formula & case & theory & remark & quadrupole coupling C_Q of ⁷¹Ga [MHz] & field-gradient asymmetry η \\
\hline
amorphous InGaZnO4 (cooled at 3 K/ps) & Ga atom (with a share of the trapped electrons; neighbours O at 1.88, 1.90 and 1.91 Å; nearest metal In at 2.66 Å; 3.06 Å from the defect) at interstitial H (charge -1; as a hydroxyl; nearest metals Ga at 2.4 Å, Zn at 2.5 Å, Zn at 2.9 Å, Zn at 2.9 Å and Ga at 3.1 Å) & r2SCAN & such values missed their lab check; a learned potential made the glass; metals trap two of the electrons, and in HSE06 such forms are almost never as stable as charge +1 & 28.5 & 0.07 \\